Calculated properties

| compound | space group | functional | remark | energy relative to the Cmm2 order with 60% unlike pairs [meV/atom] |
|---|---|---|---|---|
| GeZr<sub>2</sub>SiO<sub>8</sub> | Imm2 | AM05 | doubtful: it includes the strain energy of another functional's geometry | 1.358 |